Simulation summary

crystal  case  functional  remark  result
alpha-cristobalite SiO2 (101) surface carrying 4.9 × 10¹⁴ single silanols/cm²  band of the torsion of OH bonded to Hf (one mode per cell) at the reacting site before the step Hf-O-H* + InMe3 → Hf-O-InMe2* + CH4 (earlier: HfCl4 binds at O-H and loses Cl as HCl, then H2O replaces the grafted group's Cl with OH, releasing HCl (three times)), 1.6 nm² cell  r2SCAN+rVV10  not checked against measurements; less sure, as it couples to atoms that were held  infrared intensity (per cell, field normal to the surface) 24 km/mol
otherwise H-saturated Si(110) surface  band of the Si-H stretch of SiH bonded to three Si (4 modes per cell) beside the reacting site before the step SiCl4(g) → SiCl3* + Cl* (at two bonded surface atoms (bare Si and bare Si)), 1.3 nm² cell  GGA-PBEsol  not checked against measurements; rough, from few k-points  infrared intensity (per cell, summed over both in-plane directions) 260 km/mol
β-Si3N4(0001) with 6.0 NH2 and 6.0 NH per nm²  band of the Si-N stretch of NH2 bonded to Hf and Si (mixed with the motion of the slab's own bonds; 5 modes per cell) at the reacting site before the step N-HfCl3* + N2H4 → N-HfCl2(NHNH2)* + HCl (earlier: HfCl4 binds at N-H and loses Cl as HCl), 1.5 nm² cell  r2SCAN+rVV10  not checked against measurements  infrared intensity (per cell, field normal to the surface) 150 km/mol
clean Ge(001)-2×1  band of the antisymmetric C-H stretch of CH3 bonded to Si (2 modes per cell) at the reacting site after the step SiH3CH3(g) → SiH2CH3* + H* (at the two atoms of one dimer (bare Ge and bare Ge)), 2.6 nm² cell  r2SCAN+rVV10  not checked against measurements; the product may have lower forms  infrared intensity (per cell, field normal to the surface) 3.3 km/mol
hydroxyl-terminated α-Al2O3(0001) (15.3 μ-OH/nm²)  band of the Al-O stretch of OH bonded to two Al and Ru (2 modes per cell) at the reacting site after the step Ru(dmbd)(CO)3 → Ru(dmbd)(CO)2* + CO (dmbd = 2,3-dimethylbutadiene), 1.4 nm² cell  r2SCAN+rVV10  not checked against measurements; the product may have lower forms  infrared intensity (per cell, field normal to the surface) 85 km/mol
amorphous InGaZnO4 with 6.9 OH per nm²  band of the skeletal bend at Al bonded to C and three O (mixed with the Ga-O stretch of O bonded to Al, Ga and Zn; the higher in wavenumber of 2 such; one mode per cell) at the reacting site before the step O-AlMe(OiPr)* + H2O → O-Al(OH)(OiPr)* + CH4 (earlier: AlMe2(OiPr) monomer binds at O-H and loses Me as CH4), 1.2 nm² cell  r2SCAN+rVV10  not checked against measurements; one small patch, and a learned potential made the glass; less sure, as it couples to atoms that were held  infrared intensity (per cell, field normal to the surface) 52 km/mol
bare Mo(110)  band of the symmetric stretch of H bonded to Mo and Si (mixed with the antisymmetric stretch of H bonded to Mo and Si; one mode per cell) at the reacting site after the step SiH3* → SiH2* + H* (earlier: SiH4 dissociates at its bond to H), 1.1 nm² cell  r2SCAN+rVV10  not checked against measurements; the product may have lower forms  infrared intensity (per cell, field normal to the surface) 8.9 km/mol